Computed values

columbium (Nb) [Im-3m, No. 229], La<sub>Nb</sub> defect | DFT-r2SCAN (remark: not checked against measurements) | La defect formation energy (reference: elemental bulk La): 1.81 eV
Re atom inserted into amorphous ZrB<sub>2</sub>, initially placed in the largest voids and relaxed, averaged over sites | PBEsol on r2SCAN geometries (remark: not checked against measurements; a learned potential made the glass) | formation energy in the Re-rich limit (bulk Re reference): 0.04 eV
Ag-atom interstitial in amorphous SiCN:H film material with hydrogen concentration of 39 at.%, net charge -1, Fermi energy at midgap, cell average over ground-state sites | DFT-r2SCAN (remark: not checked against measurements; the glass is a bond-switching model) | formation energy in the Ag-rich limit (bulk Ag reference): 1.86 eV | solution energy relative to a free Ag atom: -1.02 eV
Co atom inserted into amorphous ZnSnO<sub>3</sub>, net charge +3, Fermi energy at midgap, cell average over ground-state sites | HSE06 on r2SCAN geometries (remark: not checked against measurements; a learned potential made the glass) | solution energy relative to a free Co atom: -6.04 eV
isolated Ni atom dissolved interstitially in a-C:H (H atomic fraction 36%), net charge +2, Fermi energy at midgap, cell average over ground-state sites | DD-PBE0 on r2SCAN geometries (remark: not checked against measurements; the glass is a bond-switching model; charge or spin leaves the guest in some cells; an electronic state is unsure) | solution energy relative to a free Ni atom: 1.48 eV
molybdenum monophosphide (MoP) [P-6m2, No. 187], Pd<sub>Mo</sub> defect, Δμ<sub>i</sub> ≤ 0 and vacancy E<sub>f</sub> ≥ 0 as the only bounds on the rich limits, no limits from other compounds | RPBE on r2SCAN geometries (remark: not checked against measurements) | dissolution energy of Pd from bulk Pd (Mo-rich): 1.65 eV | dissolution energy of Pd from bulk Pd (P-rich): 0.39 eV
zirconium disilicide (ZrSi<sub>2</sub>) [Cmcm, No. 63], Fe<sub>Zr</sub> defect | optB86b-vdW on r2SCAN geometries (remark: not checked against measurements; may not be converged with the cell's size) | defect formation energy of dissolved Fe, chemical potentials fixed by bulk Fe and bulk Zr: 3.26 eV
titanium trialuminide (TiAl<sub>3</sub>) [I4/mmm, No. 139], Ar<sub>i</sub> defect, Ar replaces Al and the displaced Al goes off-lattice (lowest-energy site), 4 Ti/8 Al neighbours, vs. Ar gas | RPBE on rescaled r2SCAN geometries (remark: not checked against measurements; the lowest interstitial has a host atom off its site, which may take a high barrier to reach; in the undisturbed crystal it would dissolve less, bind to vacancies much more strongly and perhaps move faster) | solution energy without ZPE correction: 8.34 eV | solution energy E<sub>sol</sub> with r²SCAN ZPE: 8.37 eV